DFT results

Q: What does HSE06-D3//r2SCAN+rVV10 give for AsH₃ adsorbed on the amorphous InGaZnO₄ surface carrying 6.9 OH per square nanometre (0.86 intact molecules per nm²) (remark: not checked against measurements; one small patch, and a learned potential made the glass; the surface is metastable, as it has a lower form)?
A: The adsorption energy (negative if bound) is -0.52 eV.

Q: What does r2SCAN+rVV10 give for MeCHO adsorbed on amorphous HfO2 with 6.7 OH per nm² (0.84 intact molecules per nm²) (remark: not checked against measurements; one small patch, and a learned potential made the glass; a bond of the surface opens)?
A: The adsorption energy (negative if bound) is -1.23 eV.

Task: estimate the r2SCAN+rVV10 result for 4-hydroxypent-3-en-2-one (acetylacetone enol) adsorbed on the bare GaAs (110) facet (0.74 intact molecules per nm²) (remark: this method missed its lab check).
Answer: adsorption energy (negative if bound) -1.09 eV

Q: What does rev-vdW-DF2 give for Ru(EtCp)2 adsorbed on Ru(0001) precovered with 7.5 NH per nm² (1.59 nm² cell) (remark: this method missed its lab check on clean surfaces)?
A: The adsorption energy (negative if bound) is -1.08 eV.

Q: What does r2SCAN+rVV10//rev-vdW-DF2 give for the CH₃C(CH₂)CH₃/Mo(321) adsorption system (remark: the same calculation in rev-vdW-DF2 missed its lab check)?
A: The adsorption energy (negative if bound) is -1.95 eV and the formation energy (against CH4(g) and H2(g)) is 1.75 eV.

Q: What does HSE06-D3//r2SCAN+rVV10 give for H₂S/β-Si₃N₄(0001) with 6.0 NH₂ and 6.0 NH per nm² (0.67 intact molecules per nm²) (remark: not checked against measurements)?
A: The adsorption energy (negative if bound) is -0.36 eV.

Q: What does HSE06-D3//r2SCAN+rVV10 give for TaCl₅ adsorbate on non-crystalline SiO₂ with an areal density of 4.1 Si-CH₃ groups per nm² (0.69 intact molecules per nm²) (remark: not checked against measurements; one small patch, and a learned potential made the glass)?
A: The adsorption energy (negative if bound) is -0.67 eV.

Q: What does rev-vdW-DF2//r2SCAN+rVV10 give for AlCl3 adsorbed on Si(111), with one Cl on each top Si atom (coverage 0.87 per nm², intact) (remark: not checked against measurements; counts from the monomer, though the vapour can be largely dimers)?
A: The adsorption energy (negative if bound) is -0.32 eV.